| Formula | Symmetry | Case | Method | Cleavage energy [J/m^2] |
|---|---|---|---|---|
| TaSnS4 | P2/m | sheet, 2 layers | DFT-LDA | 0.33 |
| TiS2 | P-3m1 | sheet, 5 layers | DFT-LDA | 0.40 |
| ZrHf₃Se₈ | C2/m | nanosheet, 2-layer-thick film | PBE+D3(BJ) | 0.46 |
| HfSSe | C2/m | nanosheet, 1L nanosheet | PBE+D3(BJ) | 0.40 |